Computed values

Within PBEsol, Ac2O3 (C2/m) is found to have a formation energy per atom of -3.3 eV/atom.
Within r²SCAN, La6Mg3W4N16 (I-43d) is found to have a mean atomic volume of 15 A^3/atom.
Within DD-r2SCANH, SiB₄O₈ (#5) is found to have a DD-r2SCANH minimum direct gap minus fundamental gap of 0.56 eV.
The (11-21) surface of RbAg3Au2 (P6/mmm) was studied in r²SCAN, where its surface energy per unit area equals 0.7 J/m^2.
MgGa₂SiAs₄ (#121) was studied in perturbation theory (r2SCAN), where its high-frequency dielectric constant ε∞ used in the AMSET calculation equals 10.3.
VW₃ (#223) was studied in r²SCAN, where its mass density equals 16.20 g/cm³, its energy relative to competing phases equals 154 meV per atom, its atomization energy per atom equals 7.08 eV/atom and its density of states at the Fermi level equals 0.87 per eV per atom.
Within PBEsol, Ti2Pt9Sn (P4/mmm) is found to have a calculated bandgap of 0.0 eV.
EuTa₂WS₆ (#174) (temperature: 300) was studied in r²SCAN, where its four-phonon scattering rate of heat-carrying phonons normalized to their total rate at room temperature (Boltzmann equation, r2SCAN functional) equals 5.7 % and its phonon MFP at 50% of cumulative κL at room temperature from the Boltzmann transport equation with r2SCAN equals 74.8 nm.